PET-OMat-S (machine-learned potential) predicts that IrKS2 in P3m1 (remark: doubtful: the cell is unstable against strain in DFT) has an elastic constant C11 of 130.9 GPa, an elastic constant C12 of 41.90 GPa, an elastic constant C13 of 33.82 GPa, an elastic constant C33 of 97.83 GPa and an elastic constant C44 of -23.15 GPa. PET-OMAD-S (machine-learned potential) gives ordered GeS0.75Te0.25 in R3m (remark: doubtful: the cell is unstable against strain in DFT) an elastic constant C11 of 49.06 GPa, an elastic constant C12 of 71.26 GPa, an elastic constant C13 of 10.46 GPa, an elastic constant C33 of 28.08 GPa and an elastic constant C44 of 14.24 GPa.